First-principles data

- Cl6KPu (C2/m): r2SCAN+rVV10 hole mass (at 11° from a) 3.0 m_e, hole mass (along b) 3.1 m_e, hole mass (at 11° from the normal to the ab plane) 4.3 m_e
- Cr2MgO16P4Sb2 (P-1): r2SCAN+U hole mass (at 13° from b) 10 m_e, hole mass (at 12° from a) 24 m_e
- AgCl6CrCs (C2): r2SCAN+U+rVV10 hole mass (along b) 4.9 m_e, hole mass (at 7° from a) 26 m_e
- AlKNa2O3 (Pnma): DFT (r2SCAN) hole mass (along b) 4.5 m_e, hole mass (along a) 4.8 m_e, hole mass (along c) 12 m_e
- AlCl8Li5 (Cmmm): DFT (r2SCAN) hole mass (along a) 2.1 m_e, hole mass (along b) 4.2 m_e, hole mass (along c) 5.6 m_e
- C16H10CdN6S2 (P-1): r2SCAN+rVV10 hole mass (at 12° from c) 7.3 m_e, hole mass (at 12° from the normal to the bc plane) 14 m_e
- magnesium thiogallate (R-3m): r2SCAN+rVV10 hole mass (in the ab plane) 1.7 m_e
- C10H14O3 (P2_1): r2SCAN+rVV10 hole mass (along b) 7.3 m_e, hole mass (at 3° from a) 18 m_e
- NaMo6Br13 (P-1): r2SCAN+U+rVV10 hole mass (at 17° from the normal to the bc plane) 5.4 m_e, hole mass (at 11° from [011]) 11 m_e, hole mass (at 24° from b) 22 m_e
- CsAgLaBr6 (C2): r2SCAN+rVV10 hole mass (along b) 13 m_e, hole mass (along [101]) 28 m_e
- AlHNa2O9Si3 (P-1): DFT (r2SCAN) hole mass (at 4° from [110]) 11 m_e, hole mass (at 9° from [1−10]) 15 m_e
- Ba2Cu2F12Ga (P-1): DFT (r2SCAN) hole mass (at 4° from a) 5.2 m_e, hole mass (along [01−1]) 48 m_e